Simulation summary

Sr6(O2)7 (space group P21/m)
functional: r²SCAN
calculated band gap: 0.0 eV

Hf2Mn3Si (space group P63/mmc), (11-20) surface
functional: r²SCAN
surface energy: 2.1 J/m2

CuFeO2 (space group R-3), transition: either
functional: HSE06 fit to orders
Curie-Weiss temperature by the fit to orders in HSE06: -963 K

Na$_{3}$Mg$_{3}$Hf$_{7}$TaN$_{14}$ (space group R3, #146)
functional: PBEsol
volume: 11 Å³/atom

MgAgAs-type TiPtGe, start: r²SCAN
functional: GW (G₀W₀@r2SCAN)
calculated band gap: 1.2 eV

AgHg2AlSe4 (space group I-42m)
functional: r2SCAN+rVV10
volume: 27 Å³/atom

Ba$_{3}$P$_{4}$ (space group Fdd2, #43)
functional: r²SCAN
density: 4.18 g/cm³
energy above competing phases: -34 meV/atom
cohesive energy: 3.98 eV/atom

SrPbLaFeO6 (space group P21)
functional: r2SCAN+U
volume: 13 Å³/atom

Ti2MnC2H (space group P4/nmm), double counting: fixed, bands: r2scan, kelvin: 600
functional: r2SCAN+DMFT at 600 K with a fixed double counting, paramagnetic
paramagnet's gap by DMFT: 0.0 eV
paramagnet's largest lasting local moment along one axis by DMFT: 2.43 μB
largest instantaneous local moment along one axis by DMFT: 2.95 μB

Mg$_{5}$CrAs$_{4}$ (space group R3m, #160)
functional: r2SCAN+rVV10
formation energy: -0.6 eV/atom

CaY$_{2}$HfSe$_{6}$ (space group C2/m, #12)
functional: r²SCAN
volume: 29 Å³/atom

Hf$_{3}$P$_{4}$ (space group I$\bar{4}$3d, #220)
functional: r2SCAN+rVV10
volume: 17 Å³/atom

SrRu$_{2}$Sb$_{2}$ (space group I4/mmm, #139)
functional: r²SCAN
volume: 23 Å³/atom

IrAl2 (space group Fm-3m), (111) surface
functional: r²SCAN
surface energy: 1.4 J/m2

RbNiMoO4F (space group C2/c)
functional: r²SCAN
formation energy: -2.1 eV/atom

anti-PbO-type CoSe, (001)-oriented surface
functional: r2SCAN+rVV10
surface energy: 0.2 J/m2

PNSe (space group Pca21), no spin
functional: r2SCAN+rVV10
volume: 17 Å³/atom

Cu8TbK5F32 (space group P422)
functional: HSE06
formation energy: -2.0 eV/atom

Sr$_{3}$AuPO$_{2}$ (space group P3m1, #156)
functional: r²SCAN
formation energy: -2.1 eV/atom

CuMnSBr (space group Pmn2$_{1}$, #31)
functional: r2SCAN+U+rVV10
net magnetic moment: 0.0 μB/atom

Be$_{3}$Te$_{8}$SeO$_{16}$F$_{12}$ (space group Pm, #6)
functional: G₀W₀@r2SCAN (with r2SCAN's spin-orbit coupling added)
calculated least direct gap by G0W0 with spin-orbit coupling: 6.18 eV
calculated excess of the least direct gap over the band gap by G0W0 with spin-orbit coupling: 0.07 eV

Cu$_{2}$PtRuO$_{5}$ (space group P$\bar{1}$, #2)
functional: r²SCAN
density: 8.28 g/cm³
energy above competing phases: 40 meV/atom
cohesive energy: 4.60 eV/atom
states at Fermi level: 0.11 per eV per atom

layered LiTiO$_{2}$
functional: r²SCAN
remark: the magnetic order is undecided
net magnetic moment: 0.0 μB/atom

Ba$_{2}$GeSiP$_{4}$ (space group C2/c, #15)
functional: r²SCAN
density: 4.07 g/cm³
energy above competing phases: 24 meV/atom
cohesive energy: 4.09 eV/atom